DFT results

HSE06+rVV10 on r2SCAN+rVV10 geometries predicts that one Ta atom on free-standing pristine monolayer 1H-MoS2, at 4% biaxial tension (remark: the same calculation in r2SCAN+rVV10 missed its lab check; the highest hop lies on one face, not in the crossing) has an energy relative to the free atom (at the transition state for passing through) of -2.74 eV. rev-vdW-DF2 on r2SCAN+rVV10 geometries gives single Sc atom on freestanding 1T-HfSe₂ monolayer with one Se vacancy in the top Se layer (remark: the same calculation in r2SCAN+rVV10 missed its lab check; may not be converged) an energy relative to the free atom (at the transition state for passing through) of -2.24 eV and an energy relative to an adatom on the pristine sheet (at the transition state for passing through) of 1.91 eV. r2SCAN+rVV10 predicts that a lone H atom on free-standing monolayer h-BN with one B vacancy whose 3 bordering atoms are exchanged for O (remark: r2SCAN+rVV10 missed the one such barrier measured) has an energy relative to the free atom (at the transition state for passing through) of 1.08 eV, an energy relative to ½ H2 (at the transition state for passing through) of 3.41 eV and an energy relative to an adatom on the pristine sheet (at the transition state for passing through) of 1.15 eV. HSE06+rVV10 on r2SCAN+rVV10 geometries gives one Hf atom on a free-standing octahedral (1T) HfS₂ monolayer missing one S atom from the upper face and a nearest S atom from the lower face (remark: the same calculation in r2SCAN+rVV10 missed its lab check) an energy relative to the free atom (at the transition state for passing through) of -3.67 eV and an energy relative to an adatom on the pristine sheet (at the transition state for passing through) of 1.00 eV.